Calculated properties

DFT-LDA predicts that ScSbO4(001) surface [P21/c, monoclinic] (13.2 Å film) has a valence band maximum below the vacuum level of 7.10 eV. N12-SX gives K2CaBr4(100) surface [C2/m, monoclinic] (18.3 Å film) a valence band maximum below the vacuum level of 6.60 eV. HSE03 gives the (001) surface of FrCdI3 [C2/m] (6.1 Å film) a valence band maximum below the vacuum level of 6.65 eV. DFT (PBEsol) predicts that CsClF6(11-20) surface [R-3, rhombohedral] (3.9 Å film) has a valence band maximum below the vacuum level of 7.83 eV.